Computed values

BaV2O6 (space group C222, No. 21) by PBEsol, harmonic => PBEsol frequency of the lowest zone-center optical mode (imaginary given as negative) -28 cm-1, GGA-PBEsol frequency of the top Gamma-point phonon excluding the LO shift 984 cm-1, min ω_ph(q) over cell-doubling q (PBEsol, < 0 if imaginary) -37 cm-1, most negative imaginary-mode wavenumber calculated with the PBEsol functional (0 if none) -37 cm-1, maximum phonon frequency (PBEsol) 1016 cm-1
Li2PbGeS4 (space group I-42m, No. 121) by PBEsol, harmonic => PBEsol frequency of the lowest zone-center optical mode (imaginary given as negative) 41 cm-1, GGA-PBEsol frequency of the top Gamma-point phonon excluding the LO shift 391 cm-1, min ω_ph(q) over cell-doubling q (PBEsol, < 0 if imaginary) 27 cm-1, most negative imaginary-mode wavenumber calculated with the PBEsol functional (0 if none) 0 cm-1, maximum phonon frequency (PBEsol) 436 cm-1, PBEsol mean phonon frequency ⟨ω⟩ 217 cm-1
Ti3Sn2O10 (space group Cmm2, No. 35) by PBEsol, harmonic => PBEsol frequency of the lowest zone-center optical mode (imaginary given as negative) -69 cm-1, GGA-PBEsol frequency of the top Gamma-point phonon excluding the LO shift 769 cm-1, min ω_ph(q) over cell-doubling q (PBEsol, < 0 if imaginary) -75 cm-1, most negative imaginary-mode wavenumber calculated with the PBEsol functional (0 if none) -75 cm-1, maximum phonon frequency (PBEsol) 780 cm-1
DyNiIn (space group P-62m, No. 189), element: Ni by PBEsol, harmonic => PBEsol frequency of the lowest zone-center optical mode (imaginary given as negative) 79 cm-1, GGA-PBEsol frequency of the top Gamma-point phonon excluding the LO shift 210 cm-1, min ω_ph(q) over cell-doubling q (PBEsol, < 0 if imaginary) 47 cm-1, most negative imaginary-mode wavenumber calculated with the PBEsol functional (0 if none) 0 cm-1, maximum phonon frequency (PBEsol) 225 cm-1, PBEsol mean phonon frequency ⟨ω⟩ 119 cm-1
NiSbAs (space group Pmn21, No. 31), element: Sb by PBEsol, harmonic => PBEsol frequency of the lowest zone-center optical mode (imaginary given as negative) 95 cm-1, GGA-PBEsol frequency of the top Gamma-point phonon excluding the LO shift 269 cm-1, min ω_ph(q) over cell-doubling q (PBEsol, < 0 if imaginary) 58 cm-1, most negative imaginary-mode wavenumber calculated with the PBEsol functional (0 if none) 0 cm-1, maximum phonon frequency (PBEsol) 269 cm-1, PBEsol mean phonon frequency ⟨ω⟩ 168 cm-1
CeNiTl (space group P-62m, No. 189), element: Ni by PBEsol, harmonic => PBEsol frequency of the lowest zone-center optical mode (imaginary given as negative) 67 cm-1, GGA-PBEsol frequency of the top Gamma-point phonon excluding the LO shift 195 cm-1, min ω_ph(q) over cell-doubling q (PBEsol, < 0 if imaginary) 41 cm-1, most negative imaginary-mode wavenumber calculated with the PBEsol functional (0 if none) 0 cm-1, maximum phonon frequency (PBEsol) 208 cm-1, PBEsol mean phonon frequency ⟨ω⟩ 106 cm-1
Pb2TeSe (space group R-3m, No. 166), element: Te by PBEsol, harmonic => PBEsol frequency of the lowest zone-center optical mode (imaginary given as negative) 46 cm-1, GGA-PBEsol frequency of the top Gamma-point phonon excluding the LO shift 123 cm-1, min ω_ph(q) over cell-doubling q (PBEsol, < 0 if imaginary) 28 cm-1, most negative imaginary-mode wavenumber calculated with the PBEsol functional (0 if none) 0 cm-1, maximum phonon frequency (PBEsol) 139 cm-1, PBEsol mean phonon frequency ⟨ω⟩ 75 cm-1
LaTh3N4 (space group Cmmm), element: Th by PBEsol, harmonic => PBEsol frequency of the lowest zone-center optical mode (imaginary given as negative) 87 cm-1, GGA-PBEsol frequency of the top Gamma-point phonon excluding the LO shift 410 cm-1, min ω_ph(q) over cell-doubling q (PBEsol, < 0 if imaginary) 67 cm-1, most negative imaginary-mode wavenumber calculated with the PBEsol functional (0 if none) 0 cm-1, maximum phonon frequency (PBEsol) 425 cm-1, PBEsol mean phonon frequency ⟨ω⟩ 219 cm-1
CaPb3 (space group Pm-3m, No. 221) by PBEsol, harmonic => PBEsol frequency of the lowest zone-center optical mode (imaginary given as negative) 37 cm-1, GGA-PBEsol frequency of the top Gamma-point phonon excluding the LO shift 154 cm-1, min ω_ph(q) over cell-doubling q (PBEsol, < 0 if imaginary) 37 cm-1, most negative imaginary-mode wavenumber calculated with the PBEsol functional (0 if none) 0 cm-1, maximum phonon frequency (PBEsol) 156 cm-1, PBEsol mean phonon frequency ⟨ω⟩ 79 cm-1
MnFe4Si3 (space group Amm2, No. 38) by PBEsol, harmonic => PBEsol frequency of the lowest zone-center optical mode (imaginary given as negative) 116 cm-1, GGA-PBEsol frequency of the top Gamma-point phonon excluding the LO shift 497 cm-1, min ω_ph(q) over cell-doubling q (PBEsol, < 0 if imaginary) 79 cm-1, most negative imaginary-mode wavenumber calculated with the PBEsol functional (0 if none) 0 cm-1, maximum phonon frequency (PBEsol) 497 cm-1, PBEsol mean phonon frequency ⟨ω⟩ 265 cm-1
Ca2ZnGa7 (space group P-4m2, No. 115) by PBEsol, harmonic => PBEsol frequency of the lowest zone-center optical mode (imaginary given as negative) 21 cm-1, GGA-PBEsol frequency of the top Gamma-point phonon excluding the LO shift 252 cm-1, min ω_ph(q) over cell-doubling q (PBEsol, < 0 if imaginary) -19 cm-1, most negative imaginary-mode wavenumber calculated with the PBEsol functional (0 if none) -19 cm-1, maximum phonon frequency (PBEsol) 260 cm-1
LiCe4S5 (space group I4/m, No. 87), element: Li by PBEsol, harmonic (remark: relaxed again to a volume 9% smaller than its try's) => PBEsol frequency of the lowest zone-center optical mode (imaginary given as negative) 87 cm-1, GGA-PBEsol frequency of the top Gamma-point phonon excluding the LO shift 289 cm-1, min ω_ph(q) over cell-doubling q (PBEsol, < 0 if imaginary) 49 cm-1, most negative imaginary-mode wavenumber calculated with the PBEsol functional (0 if none) 0 cm-1, maximum phonon frequency (PBEsol) 291 cm-1, PBEsol mean phonon frequency ⟨ω⟩ 185 cm-1
K3DyNb2O8 (space group P-3m1, No. 164) by PBEsol, harmonic => PBEsol frequency of the lowest zone-center optical mode (imaginary given as negative) -32 cm-1, GGA-PBEsol frequency of the top Gamma-point phonon excluding the LO shift 886 cm-1, min ω_ph(q) over cell-doubling q (PBEsol, < 0 if imaginary) -60 cm-1, most negative imaginary-mode wavenumber calculated with the PBEsol functional (0 if none) -60 cm-1, maximum phonon frequency (PBEsol) 913 cm-1
CaZn2BeO4 (space group I-42m, No. 121) by PBEsol, harmonic => PBEsol frequency of the lowest zone-center optical mode (imaginary given as negative) 143 cm-1, GGA-PBEsol frequency of the top Gamma-point phonon excluding the LO shift 693 cm-1, min ω_ph(q) over cell-doubling q (PBEsol, < 0 if imaginary) 23 cm-1, most negative imaginary-mode wavenumber calculated with the PBEsol functional (0 if none) -41 cm-1, maximum phonon frequency (PBEsol) 801 cm-1
IrIn2 (space group Fddd) by PBEsol, harmonic => PBEsol frequency of the lowest zone-center optical mode (imaginary given as negative) 22 cm-1, GGA-PBEsol frequency of the top Gamma-point phonon excluding the LO shift 218 cm-1, min ω_ph(q) over cell-doubling q (PBEsol, < 0 if imaginary) 25 cm-1, most negative imaginary-mode wavenumber calculated with the PBEsol functional (0 if none) 0 cm-1, maximum phonon frequency (PBEsol) 218 cm-1, PBEsol mean phonon frequency ⟨ω⟩ 111 cm-1
cubic ScB12 by PBEsol, harmonic => PBEsol frequency of the lowest zone-center optical mode (imaginary given as negative) -65 cm-1, GGA-PBEsol frequency of the top Gamma-point phonon excluding the LO shift 1110 cm-1, min ω_ph(q) over cell-doubling q (PBEsol, < 0 if imaginary) 51 cm-1, most negative imaginary-mode wavenumber calculated with the PBEsol functional (0 if none) -92 cm-1, maximum phonon frequency (PBEsol) 1110 cm-1
HfNb3C4 (space group Pm-3m, No. 221) by PBEsol, harmonic => PBEsol frequency of the lowest zone-center optical mode (imaginary given as negative) 183 cm-1, GGA-PBEsol frequency of the top Gamma-point phonon excluding the LO shift 643 cm-1, min ω_ph(q) over cell-doubling q (PBEsol, < 0 if imaginary) 79 cm-1, most negative imaginary-mode wavenumber calculated with the PBEsol functional (0 if none) 0 cm-1, maximum phonon frequency (PBEsol) 725 cm-1, PBEsol mean phonon frequency ⟨ω⟩ 382 cm-1
SmCuIn2 (space group I4/mmm, No. 139) by PBEsol, harmonic => PBEsol frequency of the lowest zone-center optical mode (imaginary given as negative) 59 cm-1, GGA-PBEsol frequency of the top Gamma-point phonon excluding the LO shift 166 cm-1, min ω_ph(q) over cell-doubling q (PBEsol, < 0 if imaginary) -5 cm-1, maximum phonon frequency (PBEsol) 169 cm-1
In7AlAs8 (space group F-43m, No. 216), element: In by PBEsol, harmonic => PBEsol frequency of the lowest zone-center optical mode (imaginary given as negative) 41 cm-1, GGA-PBEsol frequency of the top Gamma-point phonon excluding the LO shift 313 cm-1, min ω_ph(q) over cell-doubling q (PBEsol, < 0 if imaginary) 35 cm-1, most negative imaginary-mode wavenumber calculated with the PBEsol functional (0 if none) 0 cm-1, maximum phonon frequency (PBEsol) 322 cm-1, PBEsol mean phonon frequency ⟨ω⟩ 152 cm-1
NaPt3Ga2 (space group P6/mmm), element: Na by PBEsol, harmonic => PBEsol frequency of the lowest zone-center optical mode (imaginary given as negative) 41 cm-1, GGA-PBEsol frequency of the top Gamma-point phonon excluding the LO shift 262 cm-1, min ω_ph(q) over cell-doubling q (PBEsol, < 0 if imaginary) 25 cm-1, most negative imaginary-mode wavenumber calculated with the PBEsol functional (0 if none) 0 cm-1, maximum phonon frequency (PBEsol) 286 cm-1, PBEsol mean phonon frequency ⟨ω⟩ 131 cm-1
MnNi5As (space group P4/mmm, No. 123) by PBEsol, harmonic => PBEsol frequency of the lowest zone-center optical mode (imaginary given as negative) 154 cm-1, GGA-PBEsol frequency of the top Gamma-point phonon excluding the LO shift 307 cm-1, min ω_ph(q) over cell-doubling q (PBEsol, < 0 if imaginary) 81 cm-1, most negative imaginary-mode wavenumber calculated with the PBEsol functional (0 if none) 0 cm-1, maximum phonon frequency (PBEsol) 347 cm-1, PBEsol mean phonon frequency ⟨ω⟩ 204 cm-1
Th2SeI2 (space group R-3m, No. 166) by PBEsol, harmonic => PBEsol frequency of the lowest zone-center optical mode (imaginary given as negative) 61 cm-1, GGA-PBEsol frequency of the top Gamma-point phonon excluding the LO shift 232 cm-1, min ω_ph(q) over cell-doubling q (PBEsol, < 0 if imaginary) 8 cm-1, most negative imaginary-mode wavenumber calculated with the PBEsol functional (0 if none) 0 cm-1, maximum phonon frequency (PBEsol) 232 cm-1, PBEsol mean phonon frequency ⟨ω⟩ 109 cm-1
Au3Cd5 (space group I4/mcm, No. 140), element: Au by PBEsol, harmonic => PBEsol frequency of the lowest zone-center optical mode (imaginary given as negative) 24 cm-1, GGA-PBEsol frequency of the top Gamma-point phonon excluding the LO shift 227 cm-1, min ω_ph(q) over cell-doubling q (PBEsol, < 0 if imaginary) 15 cm-1, most negative imaginary-mode wavenumber calculated with the PBEsol functional (0 if none) 0 cm-1, maximum phonon frequency (PBEsol) 227 cm-1, PBEsol mean phonon frequency ⟨ω⟩ 91 cm-1
Rb2In2As2O (space group C2/m, No. 12), element: In by PBEsol, harmonic => PBEsol frequency of the lowest zone-center optical mode (imaginary given as negative) 57 cm-1, GGA-PBEsol frequency of the top Gamma-point phonon excluding the LO shift 563 cm-1, min ω_ph(q) over cell-doubling q (PBEsol, < 0 if imaginary) 27 cm-1, most negative imaginary-mode wavenumber calculated with the PBEsol functional (0 if none) 0 cm-1, maximum phonon frequency (PBEsol) 631 cm-1, PBEsol mean phonon frequency ⟨ω⟩ 135 cm-1